surface-hydroxylated (0001) α-Al2O3 (areal density of bridging OH = 15.3 nm⁻²), C atom (in C2H5Al; bonded to 2 H and Al) of the adsorbed product of the step O-AlMe2* + O → O-AlMe(CH2)* + OH (earlier: AlMe3 monomer binds at O-H and loses Me as CH4), coverage 0.73 per nm² | r2SCAN+rVV10 (remark: the product may have lower forms) | C–H bond length 1.09 Å | C–Al bond length 1.98 Å | height z (z = 0 at the top heavy atom of the adsorbate-free surface) 2.5 Å
HfO2 (amorphous, 6.7 surface F per nm²), C atom (bonded to 3 H and N; one of 2 alike) of intact adsorbed HNMe2, coverage 0.84 per nm² | r2SCAN+rVV10 (remark: one small patch, and a learned potential made the glass; the surface is metastable, as it has a lower form; a bond of the surface opens) | C–H bond length 1.09 Å | C–N bond length 1.48 Å | height z (z = 0 at the top heavy atom of the adsorbate-free surface) 0.6 Å